Calculated properties

Cs₂(N₃)Br (P4/mbm, no. 127)
functional: r2SCAN+rVV10
bulk elastic modulus: 19 GPa

CaSnS₃ (Pnma, no. 62)
functional: r2SCAN
bulk elastic modulus: 55 GPa

Zr3Fe2Si4 (C2/m)
functional: r2SCAN
bulk elastic modulus: 146 GPa

Y₆NbO₁₂ (R-3, no. 148)
functional: r2SCAN
bulk elastic modulus: 162 GPa

K₂PtC₂ (P-3m1, no. 164)
functional: r2SCAN
bulk elastic modulus: 43 GPa

Dy₅Mo₂O₁₂ (C2, no. 5)
functional: r2SCAN+U
bulk elastic modulus: 168 GPa

MnCu₆Ga (P-6m2, no. 187)
functional: r2SCAN
bulk elastic modulus: 143 GPa

Pd₄CuSn (C2/m, no. 12)
functional: r2SCAN
bulk elastic modulus: 164 GPa